DFT results

1. Ir4SnB4 [P4_2/n]: DFT (r2SCAN) magnetic moment 0.0 μB per atom